According to r2SCAN meta-GGA, Hf2MoAl3 (R-3m) has a heat of formation of -0.45 eV atom⁻¹. According to r2SCAN meta-GGA, Lu7Pt16Cu8Be (P4/mmm) has a heat of formation of -0.85 eV atom⁻¹. At the r²SCAN+rVV10 level, SnNb2SeS4 (P-1) shows a heat of formation of -1.03 eV atom⁻¹. According to r2SCAN meta-GGA, AgCdAsS3 (P4322) has a heat of formation of -0.37 eV atom⁻¹. According to r²SCAN+rVV10, Sr3GeO5 (R3m) has a heat of formation of -2.81 eV atom⁻¹. At the HSE06 hybrid DFT level, CsTlZrF8 (C2/c) shows a heat of formation of -2.99 eV atom⁻¹. According to r²SCAN+rVV10, SrIrAl (P4/nmm) has a heat of formation of -0.61 eV atom⁻¹. According to r²SCAN+rVV10, Mg3In3Bi (Cmmm) has a heat of formation of -0.11 eV atom⁻¹. At the r²SCAN+U level, HgCr2O7 (P21) shows a heat of formation of -1.35 eV atom⁻¹. In experiments on Ca3(PO4)2 (beta, R3c), the formation enthalpy is -4137.6 kJ/mol (298 K). At the r2SCAN meta-GGA level, Ca3(PO4)2 (P21/c) shows a heat of formation of -3.12 eV atom⁻¹. At the r²SCAN+rVV10 level, antiperovskite Sr3GeO (Pnma) shows a heat of formation of -1.64 eV atom⁻¹. At the HSE06 hybrid DFT level, ordered In0.5Ga0.5Te0.5Se0.5 (P-6m2) shows a heat of formation of -0.55 eV atom⁻¹. According to r2SCAN meta-GGA, Sr8Hf2TiGe5O24 (I41/amd) has a heat of formation of -2.88 eV atom⁻¹. At the r2SCAN meta-GGA level, PbScHf3Ta2Sb3S18 (P321) shows a heat of formation of -1.14 eV atom⁻¹. According to r2SCAN meta-GGA, NaSi10As4 (C2/m) has a heat of formation of -0.06 eV atom⁻¹. At the HSE06 hybrid DFT level, BaCuSi2O6 (I4/mmm) shows a heat of formation of -2.59 eV atom⁻¹.